First-principles data

Ta11NbSe48I4 in P2 by GW (G0W0 from r2SCAN) (remark: doubtful: the cells may differ in a second way, such as a distortion that only some of them made, so their differences needn't come from the stated change) → computed band gap 0.68 eV
Cs2K3CuBi2 in R3m by HSE06 → computed band gap 0.89 eV
Ti2WC2 in R3m, Mo substituting for W, 25% Mo by PBEsol → density of states within about 0.4 eV of the Fermi level 0.408 states/eV per atom
Cd3Zn3S2Se4 in P3m1, neutral Cd-on-Zn antisite (next to 3 S and 1 Se), 48-atom cell by HSE06 → mean outward shift of the defect site's first shell of neighbours 0.130 Å, largest shift of a host atom 0.160 Å